According to WC, SnTi₃ (space group Pm-3m) has an average DOS within approximately ±0.2 eV of the Fermi level of 1.474 states/eV per atom and a mean Fermi velocity ⟨vF⟩ of 2.045 10⁵ m/s.

According to r2SCAN+rVV10, SnPbSi2Te6 (space group P312) has an average DOS within approximately ±0.2 eV of the Fermi level of 0.271 states/eV per atom.

According to AM05, SnCoMn₂ (space group F-43m) (+2% (111) biaxial strain, out-of-plane dimension fixed) has an average DOS within approximately ±0.2 eV of the Fermi level of 1.187 states/eV per atom and a mean Fermi velocity ⟨vF⟩ of 2.256 10⁵ m/s.

At the PBEsol level, AlPdTe₄ (space group C2/m) (-0.8% biaxial strain parallel to (001)) shows an average DOS within approximately ±0.2 eV of the Fermi level of 0.468 states/eV per atom, an E(ε) − E(0) of 0.896 meV/atom and a direction-averaged in-plane stress σip (positive for tension) of -0.802 GPa.

At the rMS-RPBEl level, GaPt₅P (space group P4/mmm) (uniaxially strained by -1.5% along [110]) shows an average DOS within approximately ±0.2 eV of the Fermi level of 0.177 states/eV per atom, an E(ε) − E(0) of 3.808 meV/atom and an axial stress under uniaxial loading (tensile positive) of -5.542 GPa.

According to r²SCAN, AlPd (space group Pm-3m) (with the lattice vectors of PdCu) has an average DOS within approximately ±0.2 eV of the Fermi level of 0.288 states/eV per atom and a mean Fermi velocity ⟨vF⟩ of 11.12 10⁵ m/s.

At the PBEsol level, NbNiSn (space group F-43m) shows an average DOS within approximately ±0.2 eV of the Fermi level of 1.242 states/eV per atom, a mean Fermi velocity ⟨vF⟩ of 2.291 10⁵ m/s, a G_Hill of 69.79 GPa, a Young's modulus E in the Hill approximation of 182.6 GPa, a C11 of 262.9 GPa and a C12 of 106.6 GPa.

At the HSE06 level, LuO₃ (space group Cmcm) (+2% biaxial strain parallel to (001)) shows an average DOS within approximately ±0.2 eV of the Fermi level of 0.303 states/eV per atom, an E(ε) − E(0) of 4.866 meV/atom and a direction-averaged in-plane stress σip (positive for tension) of 3.312 GPa.

According to PBEsol, HfTiMo2Si4 (space group Pm) has an average DOS within approximately ±0.2 eV of the Fermi level of 0.474 states/eV per atom, a G_Hill of 100.9 GPa, a Young's modulus E in the Hill approximation of 256.5 GPa, a νH of 0.271, a vL (polycrystal) of 6.560 km/s and a polycrystalline transverse sound velocity of 3.676 km/s.

According to optB88-vdW, CuMoNbTi (space group F-43m) (-0.5% biaxial strain parallel to (001)) has an average DOS within approximately ±0.2 eV of the Fermi level of 0.984 states/eV per atom, a mean Fermi velocity ⟨vF⟩ of 3.401 10⁵ m/s, an E(ε) − E(0) of 0.355 meV/atom and a direction-averaged in-plane stress σip (positive for tension) of -0.731 GPa.

At the r2SCAN+SOC level, HfP₂ (space group P6/mmm) shows an average DOS within approximately ±0.2 eV of the Fermi level of 0.566 states/eV per atom and a mean Fermi velocity ⟨vF⟩ of 8.063 10⁵ m/s.

According to GAM, Al₇Ag (space group Pmmm) has an average DOS within approximately ±0.2 eV of the Fermi level of 0.408 states/eV per atom.

According to OFR2, GaTaTiC (space group P-3m1) (with the lattice vectors of HfTaGaC) has an average DOS within approximately ±0.2 eV of the Fermi level of 0.335 states/eV per atom.

According to rev-vdW-DF2, Hf₄SiC₂As (space group P-6m2) has an average DOS within approximately ±0.2 eV of the Fermi level of 0.338 states/eV per atom.

At the PBEsol level, V₂CO (space group P4/mmm) (remark: not the ground state) shows an average DOS within approximately ±0.2 eV of the Fermi level of 0.781 states/eV per atom, a mean Fermi velocity ⟨vF⟩ of 3.531 10⁵ m/s, a spin polarization near EF of 3.92 %, a G_Hill of 137.7 GPa, a Young's modulus E in the Hill approximation of 355.3 GPa and a C11 of 449.8 GPa.

According to PBEsol, OsCuAl (space group P4/nmm) has an average DOS within approximately ±0.2 eV of the Fermi level of 0.501 states/eV per atom, a G_Hill of 103.3 GPa, a Young's modulus E in the Hill approximation of 264.7 GPa, a C11 of 371.2 GPa, a C12 of 131.0 GPa and a C13 of 162.6 GPa.